Within PBEsol ΔSCF on r2SCAN+rVV10 geometries, the AlN(0001) surface with three F atoms per four surface Al atoms (remark: its lab check passed, but had no case like this; the slab has an unscreened polarization field) is found to have a core-level N 1s binding energy (interior line, about 5 Å deep, from the vacuum level, calibrated to one measured line) of 403.47 eV.